Task: estimate the r²SCAN result for NaLi(N3)2 (P-1, #2).
Answer: shear modulus 13 GPa and modulus of elasticity 34 GPa

Q: What does r²SCAN give for Li5ReO6 (C2/m)?
A: The shear modulus is 69 GPa and the modulus of elasticity is 167 GPa.

Task: estimate the r2SCAN+U result for FeScO3 (P6_3/mmc, #194).
Answer: shear modulus 82 GPa and modulus of elasticity 216 GPa

Q: What does r2SCAN+U give for norbergite-type Fe3BO6?
A: The shear modulus is 94.1 GPa and the modulus of elasticity is 244 GPa.

Task: estimate the r2SCAN+rVV10 result for RbAuSe2 (P4/mbm, #127).
Answer: shear modulus 14 GPa and modulus of elasticity 36 GPa

Task: estimate the r2SCAN+rVV10 result for MgCd2S3 (Imm2, #44).
Answer: shear modulus 17 GPa and modulus of elasticity 48 GPa

Q: What does r²SCAN give for GdZrTaB6 (P6_3/mmc, #194)?
A: The shear modulus is 212 GPa and the modulus of elasticity is 487 GPa.

Task: estimate the r2SCAN+rVV10 result for Rb2Cr3Mo3S6 (P-6, #174).
Answer: shear modulus 22 GPa and modulus of elasticity 56 GPa

Q: What does r²SCAN give for Re5Os2B4 (R-3m, #166)?
A: The shear modulus is 225 GPa and the modulus of elasticity is 563 GPa.

Task: estimate the r²SCAN result for Rh2MnSi (Fm-3m).
Answer: shear modulus 74 GPa

Task: estimate the GGA-PBE result for spinel Ni3O4.
Answer: shear modulus 50 GPa and modulus of elasticity 138 GPa

Q: What does r²SCAN give for Ba2Mg(BO3)2 (R-3m)?
A: The shear modulus is 27 GPa and the modulus of elasticity is 75 GPa.